Simulation summary

Y3Si (space group Pnma), (011) face / r²SCAN / surface energy σ: 1.2 J m-2
Co2FeO4 (space group Imma) / HSE / calculated band gap: 2.2 eV
Nd2Ti3O8Br2 (space group Pbcn) / HSE / bulk modulus K at the HSE06 level: 79 GPa / modulus of rigidity from HSE06: 46 GPa / Young's modulus calculated with HSE06: 115 GPa
Li5Mn3Ti2O10 (space group P-1) / r2SCAN+U / mean atomic volume: 9 Å3/atom